rhombohedral Al4C3 was studied in DFT-r2SCAN, where its phonon frequency ω of the mode with the highest Raman intensity equals 883 cm-1, its percent of the area under the Raman spectrum due to the strongest band equals 46, its differential Raman cross section per unit volume of the strongest line equals 550 ×10⁻⁹ per cm per sr, its Raman scattering efficiency integrated over the whole spectrum equals 1200 ×10⁻⁹ per cm per sr and its mean ε_∞ equals 7.24.
intermetallic Zr2Pt2AlBi (space group I-42d, no. 122) was studied in DFT-r2SCAN, where its phonon frequency ω of the mode with the highest Raman intensity equals 115 cm-1, its percent of the area under the Raman spectrum due to the strongest band equals 30, its differential Raman cross section per unit volume of the strongest line equals 3900 ×10⁻⁹ per cm per sr, its Raman scattering efficiency integrated over the whole spectrum equals 13000 ×10⁻⁹ per cm per sr and its mean ε_∞ equals 17.32.
Within DFT-r2SCAN, BeSnAsP (space group I212121, no. 24) is found to have a phonon frequency ω of the mode with the highest Raman intensity of 214 cm-1, a percent of the area under the Raman spectrum due to the strongest band of 32, a differential Raman cross section per unit volume of the strongest line of 10000 ×10⁻⁹ per cm per sr, a Raman scattering efficiency integrated over the whole spectrum of 32000 ×10⁻⁹ per cm per sr and a mean ε_∞ of 10.64.
Within DFT-r2SCAN, Ag2CdSiS4 (space group I-42m, no. 121) is found to have a phonon frequency ω of the mode with the highest Raman intensity of 388 cm-1, a percent of the area under the Raman spectrum due to the strongest band of 22, a differential Raman cross section per unit volume of the strongest line of 650 ×10⁻⁹ per cm per sr, a Raman scattering efficiency integrated over the whole spectrum of 3000 ×10⁻⁹ per cm per sr and a mean ε_∞ of 5.86.